compound & symmetry & method & calculated density [g/cm3] & average nearest-neighbour interatomic distance [Å] & length of lattice vector a [Å] & unit-cell parameter b [Å] & lattice constant c [Å] & cell angle beta (conventional cell) [deg] \\
\hline
SnNbSe4 & C2/m, #12 & r2SCAN+D3(BJ) & 5.903 & 2.623 & 13.76 & 3.664 & 6.726 & 119.0 \\